## Cr2Te3 in R-3
MACE-MPA-0 (machine-learned potential) results
G<sub>VRH</sub>: 25.38 GPa
Young's modulus (Voigt–Reuss–Hill average): 63.17 GPa
C<sub>11</sub>: 79.49 GPa
C<sub>12</sub>: 24.45 GPa
C<sub>13</sub>: 27.66 GPa
C<sub>33</sub>: 56.30 GPa